Computed values

Within HSE06 on r²SCAN geometries, a Ga atom (bonded to 5 O; 3.16 Å from the defect) at an O vacancy holding one H (charge -1; as H on metal; the missing O was bonded to 1 Ga and 2 Zn; nearest metals Zn at 1.5 Å, Ga at 1.6 Å, Zn at 1.9 Å, Ga at 3.2 Å and Zn at 3.2 Å) in amorphous Ga-Zn-O with Ga:Zn = 1:2 (remark: such values missed their lab check; a learned potential made the glass; metals trap two of the electrons, and in HSE06 such forms are almost never as stable as charge +1) is found to have a ⁷¹Ga quadrupole coupling constant (C_Q) of -26.3 MHz. Within r2SCAN, an In atom (bonded to 5 O; 2.54 Å from the defect) at interstitial H (charge -1; as a hydroxyl; nearest metals Ga at 2.3 Å, Ga at 2.5 Å, In at 2.5 Å, In at 3.2 Å and In at 3.2 Å) in amorphous In-Ga-O with In:Ga = 1:1 (remark: not checked against measurements; a learned potential made the glass; metals trap two of the electrons, and in HSE06 such forms are almost never as stable as charge +1; includes a lasting rearrangement of the glass; without the cell's charged background, about 0.2 eV higher per unit of positive charge; with the core hole its sign may differ) is found to have an initial-state In 1s core-level binding energy shift relative to the In average in the defect-free film of -0.39 eV and an initial-state In 1s core-level binding energy shift relative to the same atom in the defect-free structure of -0.08 eV. Within binary-encounter-Bethe (BEB) theory on Hartree-Fock orbitals with an ωB97M-V threshold, gaseous B(SH)2 (name: bis(sulfanyl)boron) (remark: this method missed its lab check) is found to have a peak value of the total electron ionisation cross-section Q_ion of 9.80 Å². Within transition-state theory on HSE06-D3(BJ)//r²SCAN+rVV10 with a ωB97M-V cluster correction, the reaction N-H* + SiMe2(OMe)2 → N-SiMe2(OMe)* + MeOH (first ligand exchange) on β-Si₃N₄(0001) functionalized with 6.0 NH₂ and 6.0 NH per square nanometer (1.50 nm² cell) (remark: r2SCAN+rVV10 missed its lab check on barriers; a higher saddle may lie on the way) is found to have a log10(k/s⁻¹) from the adsorbed state at 100 °C of -5.0, a log10(k/s⁻¹) from the adsorbed state at 200 °C of -1.7, a log10(k/s⁻¹) from the adsorbed state at 300 °C of 0.5 and a log10(k/s⁻¹) from the adsorbed state at 400 °C of 2.0. Within r²SCAN+rVV10, the band of the Hf-O stretch of OH bonded to Hf (the highest in wavenumber of 3 such; one mode per cell) at the reacting site after the step O-HfCl(OH)2* + H2O → O-Hf(OH)3* + HCl (earlier: HfCl4 binds at O-H and loses Cl as HCl, then H2O replaces the grafted group's Cl with OH, releasing HCl (twice)) on α-cristobalite SiO₂(101) with a single-silanol density of 4.9 nm⁻² (1.6 nm² cell) (remark: such values missed their lab check in r2SCAN+rVV10; the product may have lower forms; less sure, as it couples to atoms that were held) is found to have a harm. freq. of 698 cm⁻¹ and a vibrational wavenumber in the harmonic approximation with hydrogen exchanged for deuterium of 679 cm⁻¹. A W-for-Ga substitution in cubic GaAs (charge 0, spin 1/2, about D2d symmetry, nucleus: As with 4 Ga at 2.45 to 2.46 Å, 4.71 Å from the atom with the most spin, mean of 8 alike) was studied in DD-PBE0 on HSE06 geometries (remark: the ground state is unsure; the isotropic part lacks core polarization), where its ⁷⁵As isotropic hyperfine coupling constant a_iso equals 0.64 MHz and its ⁷⁵As anisotropic HFCC (A∥ − A_iso)/2 equals 1.17 MHz. Within LAK on r²SCAN geometries, orthorhombic MgZnO₂ (Pmc2₁) doped with Si at 3.12% of the Mg sites, i.e. 6.6×10²⁰ Si per cm³ (ordered alloy, periodic array of neutral dopants, at the undoped r2SCAN lattice, no spin-orbit coupling) (remark: not checked against measurements) is found to have a band velocity at EF normalised to the undoped value after correction for band folding by the dopant array of 1, a spectral weight of the unfolded band at the Fermi surface of 94 %, a site-projected band weight on Si (Fermi surface) of 0.5 % and a wavefunction weight of the undoped band on the replaced atom at kF of 0.3 %. gaseous MgCp2(NH3) (name: amminebis(cyclopentadienyl)magnesium) was studied in binary-encounter-Bethe (BEB) theory on G0W0 levels//ωB97X-D3(BJ) (remark: not checked against measurements), where its σ_ion (total, electron impact, 50 eV) equals 30.6 Å², its σ_ion (total, electron impact, 70 eV) equals 31.7 Å², its σ_ion (total, electron impact, 100 eV) equals 30.3 Å², its σ_ion (total, electron impact, 200 eV) equals 23.5 Å², its σ_ion (total, electron impact, 500 eV) equals 13.5 Å² and its σ_ion (total, electron impact, 1000 eV) equals 8.15 Å². One Ne atom in amorphous La2Si2O7 was studied in r²SCAN on r²SCAN+rVV10 geometries (remark: not checked against measurements; a learned potential made the glass; in some cells counted from a lower form of the glass, or a structure isn't fully relaxed), where its incorporation energy at the lowest-energy site (relative to the isolated gas species, negative if bound, median of 5 supercells) equals 0.14 eV. Within r²SCAN+rVV10, the band of the bend of SiH bonded to three Si (8 modes per cell) at the reacting site after the step Si-H* + SiMe3(NMe2) → Si-SiMe3* + HNMe2 on H/Si(111) at 1 ML coverage (one H atop each surface Si) (1.2 nm² cell) (remark: the product may have lower forms) is found to have a harmonic freq. (intensity-weighted avg.) of 636 cm⁻¹ and a vibrational wavenumber in the harmonic approximation with hydrogen exchanged for deuterium of 472 cm⁻¹. Within r2SCAN, Mg on B's site in BN (space group F-43m) (net spin 2 μB at charge +1 and 1 μB at charge 0) (remark: one charge would lose its carrier to a band; depends on the cell's size; such energies were too low in their lab check) is found to have a vertical emission energy for recombination of a conduction band electron with the defect in charge state +1 of 4.89 eV and a vertical absorption energy for exciting a valence band electron to the defect at charge +1 of 0.11 eV. Within ωB97M-V/SMD//B3LYP-D4, the third intermediate in the aqueous cleavage of the Si-O bond of Si(OSiH3)(OH)2-OSiH3 (a cluster model of SiO2) by acid hydrolysis with H3O⁺ (4 further explicit waters, etchant at 1 mol/L, associative path; at this point: adduct) is found to have a WBI(Si–O_leaving) of 0.41, a q_IAO(central Si) of 1.89 e and an IAO charge on the leaving O of -0.84 e. Within LDA, perovskite SrTiO3 ((110) film clamped to the lattice of LaNiO3, space group Imma, pseudocubic axes a ≤ b) (remark: the same calculation in r2SCAN+rVV10 missed its lab check; functionals disagree on whether it's polar; r2SCAN+rVV10 missed a lab check of how strain shifts anatase's soft mode; omits the quantum motion that keeps real SrTiO3 non-polar) is found to have a soft-mode fraction of the ionic dielectric constant along a of 0.52 and a proportion of the ionic dielectric response along b arising from the soft phonon of 0.52. Within r2SCAN, HfO₂:(Y,V) in the polar Pca2₁ phase, on 6.25% and 6.25% of cation sites respectively (stress-free, one quasi-random Hf28Y2V2O64 cell) (remark: not checked against measurements) is found to have a computed energy gap (counting any defect levels) of 2.08 eV. Within r²SCAN on HSE06 geometries, a Sc-for-Si substitution neighboring a P-for-Si substitution in 4H-SiC (space group P6₃mc, no. 186) (4H polytype, charge +1, spin 1/2, on the quasi-cubic site of Si and the quasi-cubic site of Si, about C1 symmetry, nucleus: P with 4 C at 1.75 to 1.83 Å, part of the defect, 5.14 Å from the atom with the most spin) (remark: the isotropic part lacks core polarization) is found to have an isotropic hfcc a(³¹P) of 1.82 MHz and a b(³¹P) (A∥ = a + 2b) of 0.36 MHz. Within rev-vdW-DF2, the reaction C2H4* → 2 CH2* on Al-terminated D023-ZrAl3(110) is found to have a TS bond distance of the cleaving C–C bond of 2.31 Å, a ν_imag of the transition state (magnitude, slab frozen) of 406 cm⁻¹, a total net Bader charge of the adsorbed species in the TS geometry of -1.80 e and a ZPE difference between transition state and initial state of -0.11 eV. A Ga atom (bonded to 4 O at 1.82 to 1.89 Å) in In-Ga-Zn oxide (amorphous, 1:4:1 metal atomic ratio) (defect-free, quenched sample 8) was studied in r²SCAN with semicore states (remark: such values missed their lab check; a learned potential made the glass), where its ⁷¹Ga quadrupole coupling constant (C_Q) equals 21.7 MHz. Within r2SCAN, an O atom (bonded to 2 In and 1 Zn; to 2 In and 2 Zn without the defect; 1.51 Å from the defect) at interstitial H (charge -1; as a hydroxyl; nearest metals Zn at 2.2 Å, Zn at 2.4 Å, In at 2.5 Å, Zn at 2.7 Å and In at 2.7 Å) in In-Ga-Zn oxide (amorphous, 5:1:6 metal atomic ratio) (remark: such values missed their lab check; a learned potential made the glass; it may ionize in a larger cell; metals trap two of the electrons, and in HSE06 such forms are almost never as stable as charge +1) is found to have a ¹⁷O C_Q of 2.81 MHz and an EFG asymmetry parameter η of 0.75. Within r2SCAN, antipolar orthorhombic (Pbca) HfO2 with Sn on 6.25% of the cation sites (clamped to the polar phase's (001) plane at +2% biaxial strain, in its own lowest orientation, one quasi-random Hf30Sn2O64 cell) (remark: not checked against measurements) is found to have a relative energy (polar Pca2_1 film = 0) of -10.7 meV per formula unit. Within HSE06 ΔSCF, an O atom (bonded to 2 Al at 1.85 to 1.90 Å and 1 Ga at 1.92 Å; 4.5 Å from the defect's centre; 0.8 Å into the amorphous Al2O3 from the interface at the Ga face (0001) of GaN) at an N vacancy (charge +1; 1.5 Å into the GaN from the interface at the Ga face (0001) of GaN) in a stack of Al₂O₃-covered GaN(0001) (remark: atoms' shifts narrowly missed their lab check; one small model of the interface; the glass has partly ordered; includes a wider rearrangement of the stack; atoms move off their sites) is found to have an oxygen 1s binding energy minus its average over the interior of the amorphous Al₂O₃ lacking the defect of -0.89 eV. An O atom (bonded to 1 In and 2 Ga; 3.14 Å from the defect) at an O vacancy with one H 2.7 Å away (charge -1; as H on metal; the missing O was bonded to 2 In and 1 Ga; the metals nearest to the vacant site are In at 1.5 Å, Ga at 1.7 Å, In at 2.9 Å, Zn at 3.2 Å and In at 3.3 Å) in In-Ga-Zn oxide (amorphous, 3:1:1 metal atomic ratio) was studied in r2SCAN (remark: not checked against measurements; a learned potential made the glass; metals trap two of the electrons, and in HSE06 such forms are almost never as stable as charge +1; includes a lasting rearrangement of the glass; without the cell's charged background, about 0.2 eV higher per unit of positive charge; with the core hole its sign may differ), where its initial-state O 1s core-level binding energy shift relative to the O average in the defect-free film equals -0.02 eV and its initial-state O 1s core-level binding energy shift relative to the same atom in the defect-free structure equals -0.04 eV. A Cl atom (in CH3AlCl; bonded to Al, and to La of the surface; accepting 2 H bonds from O) of the adsorbed product of the step O-H* + AlMe2Cl → O-AlMeCl* + CH4 on hydroxylated hexagonal La₂O₃(0001) surface at a coverage of 10.0 OH nm⁻² (coverage 0.83 per nm²) was studied in r²SCAN on r²SCAN+rVV10 geometries (remark: one of several forms of this termination; the surface is metastable, as it has a lower form; the product may have lower forms; a little less sure, as it converged slowly), where its Bader charge of Cl with the core hole (hole charge included) equals -0.02 e and its core-hole-induced increase in the adsorbate's Bader electron count (overestimates CT) equals 0.15. The ligand transfer F* + Hhfac → hfac* + HF, which hands hfac to a top Ca atom (originally bonded to 7 F) on CaF2(111) (1.52 nm² cell) was studied in RPBE//r²SCAN+rVV10 (remark: r2SCAN+rVV10 missed its lab check on barriers; a lower path may exist; no saddle was found), where its barrier height measured from the adsorbed state equals 0.56 eV. the reaction Rh(MeCp)(chd)(g) + 33/4 CH3OH(g) → Rh(s) + 33/4 CO(g) + 12 CH4(g) (chd: 1,3-cyclohexadiene) was studied in ωB97M-V with measured sublimation enthalpies (remark: this method missed its lab check), where its ΔHr at 298 K equals -3.88 eV.